We ran PBEsol on Fe4CdB4Pb in Cmmm and found that its DOS near EF (about ±0.2 eV) is 0.598 states/eV per atom, its spin polarisation near the Fermi level is -3.73 % and its max. atomic spin moment ms is 1.106 μ_B.
When Pb2Ge5Si5 in P3m1 (-0.8% equibiaxial strain in (0001)) is calculated with LAK, the DOS near EF (about ±0.4 eV) is 0.070 states/eV per atom.
When rutile TiO2 in P42/mnm is calculated with r²SCAN, the formation enthalpy is -3.3 eV per atom. When it is measured, the formation enthalpy is -218 kcal/mol (rutile).
When Cd3MgTe2Se2 in Pm is calculated with r²SCAN, the average electron effective mass is 0.13 m_0.
When B2NP in P-6m2 is calculated with rev-vdW-DF2, the volume per atom is 12 Å³/atom.
We ran PBEsol on SrPbTi2O6 in Fm-3m (remark: doubtful) and found that its directionally averaged hole effective mass (harmonic mean) is 1.361 m_0.
We ran PBE+D3(BJ) on ZrTe2 in P-3m1 (external pressure of 4 GPa) and found that its lowest zone-centre optic mode frequency (negative when imaginary) is 107.3 cm⁻¹.
We ran LDA on Ti3Nb3Al2C4 in P3m1 (+1% equibiaxial strain in (0001)) and found that its calculated band-gap energy is 0.0 eV.